Calculated properties

crystal & system & functional & result \\
\hline
transition state of the gas-phase protolysis Ti(N(CH3)2)3Cp + HCOOH → Ti(N(CH3)2)2(HCOO)Cp + HN(CH3)2 & reaction step 2 of 2 on the singlet potential energy surface & ωB97X-D3(BJ) & Ti–N distance (bond broken in the reaction) 2.16 angstrom; Ti-N Mayer bond order (bond broken by the reaction) 0.56; H–O distance (bond broken in the reaction) 1.68 angstrom; H-O Mayer bond order (bond broken by the reaction) 0.26; d(Ti–O) for the bond formed by the reaction 3.12 angstrom; Ti-O Mayer bond order (bond formed by the reaction) 0.11 \\
the reactant complex of the gas-phase protolysis Ti(N(CH3)2)3Cp + CH3OH → Ti(N(CH3)2)2(CH3O)Cp + HN(CH3)2 & singlet & ωB97X-D3(BJ) & Ti–N distance (bond broken in the reaction) 1.97 angstrom; Ti-N Mayer bond order (bond broken by the reaction) 0.81; H–O distance (bond broken in the reaction) 0.98 angstrom; H-O Mayer bond order (bond broken by the reaction) 0.91; d(Ti–O) for the bond formed by the reaction 3.78 angstrom; Ti-O Mayer bond order (bond formed by the reaction) 0.05 \\
gas-phase protolysis Ti(CH3)2Cp2 + N2H4 → Ti(NH2NH)(CH3)Cp2 + CH4 & - & ωB97X-D3(BJ) & distance between the newly bonded Ti and N atoms in the first product 1.93 angstrom; Mayer's bond order for the new titanium-nitrogen bond in the first-listed product 1.16; Hirshfeld charge of Ti in the first product 0.34 e; interatomic distance R(H-C) of the newly created bond in the second product 1.10 angstrom; BO_Mayer(H–C) of the new bond in product 2 1.00 \\